Calculated properties

Q: What does MACE-MPA-0+D3(BJ) (machine-learned potential) give for KGdSeTe in R3m?
A: The elastic constant C44 is 22.02 GPa.